| Compound | System | Theory | Remark | Initial-state O 1s binding-energy shift (relative to its element's mean in the defect-free film) [eV] | Initial-state O 1s binding-energy shift (relative to the same atom without the defect) [eV] |
|---|---|---|---|---|---|
| amorphous phase of InGaZnO₄ (3 K/ps quench) | O atom (bonded to 1 In, 1 Ga and 2 Zn; to 1 In, 1 Ga and 1 Zn without the defect; 3.87 Å from the defect) at an O vacancy (charge +2; the missing O was bonded to 2 Ga and 2 Zn; nearest metals Ga at 2.1 Å, Zn at 2.2 Å, Zn at 2.3 Å, Ga at 2.3 Å and In at 3.4 Å) | r²SCAN | not checked against measurements; a learned potential made the glass; without the cell's charged background, about 0.2 eV higher per unit of positive charge; with the core hole its sign may differ | 0.51 | 0.93 |